Calculated properties

formula & symmetry & functional & remark & magnetic moment per atom [μB/atom] \\
\hline
orthorhombic Ba2Mo2N4Sn & Immm & r²SCAN & - & 0.0 \\
orthorhombic CdNa4O3 & Imm2 & r2SCAN+rVV10 & - & 0.0 \\
cubic Ag3BiFe4O12 & Im-3 & r²SCAN & - & 0.0 \\
orthorhombic CoMn2Ru5 & Pmm2 & r²SCAN & the magnetic order is undecided & 0.0 \\
cubic BaI8Rb6 & Fm-3m & r²SCAN & - & 0.0 \\
Sr2Pb2HoCu3O8 & P4/mmm & r²SCAN & 4f moments left out & 0.0 \\
orthorhombic CoLi5O4 & Aea2 & r2SCAN+U & - & 0.0 \\
monoclinic Au5CuSe3 & P21/m & r2SCAN+rVV10 & - & 0.0 \\
monoclinic SiV4 & C2/c & r²SCAN & - & 0.0 \\
tetragonal Cu2NaO4V & I-42m & r2SCAN+U+rVV10 & - & 0.0 \\
ZnSn2Sb2 & P63/mmc & r2SCAN+rVV10 & - & 0.0 \\
tetragonal Ag2N2SeTeTh2 & P4mm & r²SCAN & - & 0.0 \\